Calculated properties

We ran r²SCAN+U on Cr7O12 in P312 and found that its density is 5.09 g/cm3, its formation energy with respect to competing phases is 82 meV per atom and its density of states at the Fermi level is 0.12 per eV per atom.

We ran r²SCAN+rVV10 on KTi2VO6 in P-1 and found that its incompressibility is 74 GPa.